β-silicon nitride, nearest-neighbor V_{N}–O_{N} pair, 3-fold Si-coordinated N site (mean distance 1.73 Å) and 3-fold Si-coordinated N site (mean distance 1.74 Å), total magnetic moment 0 μB for q = +2 and 1 μB for q = +1, metastable configuration for q = +1 | HSE06 + one-dimensional multiphonon theory (remark: one charge is never the lowest (negative U); the pair isn't bound at some charges; from an extrapolated curve; other routes probably dominate; such values missed their lab check badly, and real capture can be far faster) | direct multiphonon capture cross-section at 300 K (electron capture at charge +2): 4e-21 cm² | direct multiphonon capture cross-section at 150 K (electron capture at charge +2): 2.7e-21 cm² | direct multiphonon capture cross-section at 450 K (electron capture at charge +2): 1.1e-20 cm² | direct multiphonon capture coefficient at 300 K (electron capture at charge +2): 5.6e-14 cm³/s | activation energy of the capture cross-section near 300 K (electron capture at charge +2): 0.04 eV
wurtzite aluminum nitride (space group P6₃mc), nearest-neighbor V_{N}–B_{Al} pair, μ_tot(q = 0) = 1 μB, μ_tot(q = -1) = 0 μB | r2SCAN + one-dimensional multiphonon theory with HSE06 coupling (remark: a lower electronic state was found; one vibration describes it poorly; depends on where the coupling is taken; such values missed their lab check badly, and real capture can be far faster) | direct multiphonon capture cross-section at 300 K (electron capture at charge 0): 2.4e-17 cm²
wurtzite gallium(III) nitride, nearest-neighbor V_{Ga}–Ge_{Ga} pair, μ_tot(q = -1) = 1 μB, μ_tot(q = -2) = 0 μB | DD-r2SCAN + one-dimensional multiphonon theory with HSE06 coupling (remark: from an extrapolated curve; other routes probably dominate; such values missed their lab check badly, and real capture can be far faster) | direct multiphonon capture cross-section at 300 K (hole capture at charge -2): 1.2e-22 cm²
4H-silicon carbide (space group P6₃mc), nearest-neighbor V_{C}–F_{C} pair, both defects at cubic (k) sites of the C sublattice, net magnetic moment 1 μB at q = +2 and 0 μB at q = +1, not the lowest-energy form but a metastable one at q = +1 | HISS + one-dimensional multiphonon theory with HSE06 coupling (remark: such values missed their lab check badly, and real capture can be far faster) | direct multiphonon capture cross-section at 300 K (hole capture at charge +1): 2.1e-22 cm²
hexagonal lanthanum(III) oxide (space group P3̄m1), Bi_{La}, net magnetization 0 μB (q = 0), 1 μB (q = -1), metastable geometry for q = 0 | HISS + one-dimensional multiphonon theory with HSE06 coupling (remark: one charge is never the lowest (negative U); from an extrapolated curve; other routes probably dominate; such values missed their lab check badly, and real capture can be far faster) | direct multiphonon capture cross-section at 300 K (electron capture at charge 0): 2e-17 cm²
monoclinic InGaZnO₄ (IGZO) (space group P2/m), nearest-neighbor Fᵢ–W_{In} pair, cation-ordered model, 6-fold O-coordinated In site, mean neighbour distance 2.19 Å, spin moment 0 μB at charge +2 and 1 μB at charge +1, higher-energy local minimum at charge +1 | HSE06 + one-dimensional multiphonon theory (remark: such values missed their lab check badly, and real capture can be far faster) | direct multiphonon capture cross-section at 300 K (electron capture at charge +2): 4e-14 cm² | direct multiphonon capture cross-section at 450 K (electron capture at charge +2): 3.1e-14 cm² | direct multiphonon capture coefficient at 300 K (electron capture at charge +2): 9.3e-07 cm³/s | activation energy of the capture cross-section near 300 K (electron capture at charge +2): -0.01 eV | direct multiphonon capture cross-section at 300 K (hole capture at charge +1): 1.2e-24 cm² | direct multiphonon capture cross-section at 450 K (hole capture at charge +1): 3.2e-23 cm²
alpha-quartz SiO2 (space group P3221), Ge on Si's site next to interstitial Na, net spin 0 μB at charge +1 and 1 μB at charge 0, in a metastable form at charge 0 | HSE06 + one-dimensional multiphonon theory (remark: one charge is never the lowest (negative U); the carrier changes its orbital on the way; from an extrapolated curve; near or past the s-wave limit, so it only shows fast capture; such values missed their lab check badly, and real capture can be far faster) | direct multiphonon capture cross-section at 300 K (electron capture at charge +1): 1e-12 cm² | direct multiphonon capture cross-section at 150 K (electron capture at charge +1): 1.1e-12 cm² | direct multiphonon capture cross-section at 450 K (electron capture at charge +1): 9.1e-13 cm² | direct multiphonon capture coefficient at 300 K (electron capture at charge +1): 1.7e-05 cm³/s | activation energy of the capture cross-section near 300 K (electron capture at charge +1): 0.00 eV
tetragonal strontium titanium oxide (space group I4/mcm), Cd_{Ti}, net magnetization 1 μB (q = +1), 0 μB (q = 0), metastable geometry for q = 0 | r2SCAN + one-dimensional multiphonon theory with HSE06 coupling (remark: one charge would lose its carrier to a band; depends on the cell's size; may include a distortion of the host itself; from an extrapolated curve; such values missed their lab check badly, and real capture can be far faster) | direct multiphonon capture cross-section at 300 K (hole capture at charge 0): 5.5e-18 cm²
rhombohedral perovskite lanthanum aluminum oxide, V_{O}, μ_tot(q = +2) = 0 μB, μ_tot(q = +1) = 1 μB | r2SCAN + one-dimensional multiphonon theory with HSE06 coupling (remark: such values missed their lab check badly, and real capture can be far faster) | direct multiphonon capture cross-section at 300 K (hole capture at charge +1): 1.5e-23 cm²
m-zirconium oxide, Cl_{O}, oxygen site having 3 zirconium neighbours, mean distance 2.09 Å, excess of spin-up over spin-down worth 1 μB at charge +2 and 0 μB at charge +1 | HISS + one-dimensional multiphonon theory with HSE06 coupling (remark: one charge is never the lowest (negative U); the host also self-traps holes; from an extrapolated curve; such values missed their lab check badly, and real capture can be far faster) | direct multiphonon capture cross-section at 300 K (hole capture at charge +1): 4.1e-17 cm²
zinc-blende GaAs (space group F-43m), Ga on As's site next to a vacancy of As, net spin 0 μB at charge +1 and 1 μB at charge 0, in a metastable form at charge 0 | HSE06 + one-dimensional multiphonon theory (remark: depends on where the coupling is taken; such values missed their lab check badly, and real capture can be far faster) | direct multiphonon capture cross-section at 300 K (hole capture at charge 0): 5.8e-15 cm² | direct multiphonon capture cross-section at 150 K (hole capture at charge 0): 3.1e-15 cm² | direct multiphonon capture cross-section at 450 K (hole capture at charge 0): 8.7e-15 cm² | direct multiphonon capture coefficient at 300 K (hole capture at charge 0): 8.9e-08 cm³/s | activation energy of the capture cross-section near 300 K (hole capture at charge 0): 0.03 eV
cubic scandium(III) oxide (space group Ia3̄), N_{O}, μ_tot(q = +2) = 1 μB, μ_tot(q = +1) = 0 μB | HSE06 + one-dimensional multiphonon theory (remark: other routes probably dominate; such values missed their lab check badly, and real capture can be far faster) | direct multiphonon capture cross-section at 300 K (electron capture at charge +2): 1.4e-24 cm² | direct multiphonon capture cross-section at 450 K (electron capture at charge +2): 1.1e-23 cm² | direct multiphonon capture coefficient at 300 K (electron capture at charge +2): 1.5e-17 cm³/s